Calculated properties

Formula; Space group; Theory; Energy of mixing from Li2AlBSe4 and Li2AlGaSe4 in the I-4 structure [meV/atom]
Li4Al2GaBSe8; C2, #5; hybrid DFT (HSE06); 9.932